optB88-vdW predicts that TiTaNiAu intermetallic (#99) has a volume of 15.7 Å³ per atom.
r2SCAN+SOC predicts that K2CdGeTe4 (#82) has a volume of 38.2 Å³ per atom.